Calculated properties

DFT (PBEsol) run on Ti2W2CN3 in Pmm2 finished: average volume per atom = 10.0 Å3/atom
DFT (PBEsol) run on AlSb, +0.75% biaxial strain parallel to (110) finished: static dielectric constant ε0 = 13.5 [measured: unstrained AlSb (zincblende, F-43m): static permittivity 11]
DFT (r2SCAN) run on BaWF6 in P312 finished: lowest optical-branch frequency at the BZ center (negative for an imaginary mode) = -29.45 1/cm
rVV10 run on InSeH in P-1, lattice fixed to that of AuSeH (remark: without LO-TO splitting) finished: ω_max(Γ) = 3976 1/cm